First-principles data

crystal	space group	method	calculated E_gap [eV]
Al2Sn2SeS3	Fmm2	DFT (PBEsol)	0.00